Simulation summary

crystal	space group	system	method	remark	result	measured
Li2AcBS4	I-42m	(100) facet, 15.8 Å thick film	PBEsol	-	surface formation energy 0.74 J/m²	-
Pd8Au3	-	(100) film, slab thickness ca. 8 Å, Miller indices {510} in the underlying cubic lattice, Ni substitution at the outermost Pd positions	r2SCAN	-	electron work function 4.88 eV	-
Sc2Zn3In3	Pmmm	Nb substituting for Sc, 1 in 8	r²SCAN+SOC	-	substitutional energy 0.97 eV	-
cubic barium fluoride	Fm-3m	lutetium substitutional on barium (Lu_Ba), substitution level 1/8	r2SCAN	-	theoretical maximum gap around the Fermi energy 5.732 eV; theoretical electronic gap between occupied and empty levels 0.560 eV	undoped BaF2 (Fm-3m): band gap = 10.6 eV
Cr2Ti3NbN6	P3m1	-	r²SCAN+rVV10	-	electronic DOS in a window of about ±0.4 eV centered on the Fermi energy 0.338 states/eV per atom; spin polarization around the Fermi energy -5.72 %; largest local spin magnetic moment μ_spin 2.463 Bohr magnetons	-
TiSnS2Se2	P3m1	P substituting for Se (site 3 of 4), 1 in 16	PET-OMat-S+D3(BJ) (machine-learned potential)	-	substitutional energy 1.44 eV	-
Cr2Pd2C	R-3m	(10-11) facet, 7.2 Å thick film	PBEsol	doubtful	magnetization M 0.20 μB/atom	-
CaAuBiSe3	P2_1/m	(001) facet, 9.5 Å thick film	PBEsol	-	ionisation energy 5.17 eV	-
YSc2GaN	P4/mmm	neutral yttrium on the scandium site (Y_Sc), simulation box of 30 atoms	PBEsol	-	electronic DOS in a window of about ±0.4 eV centered on the Fermi energy 0.431 states/eV per atom	-
CaFeOSe	Pnma	neutral iron self-interstitial (Fe_i), simulation box of 32 atoms	r2SCAN	-	net spin magnetisation per cell 2 Bohr magnetons; largest local spin magnetic moment μ_spin 3.281 Bohr magnetons	-
CsNO2	P3121	Rb substituting for Cs, 1 in 9	r²SCAN+rVV10	doubtful: it includes the strain energy of another functional's geometry	substitutional energy 0.13 eV	-
LaYScAlO6	R3	-	r²SCAN0	-	theoretical E_gap 7.15 eV	-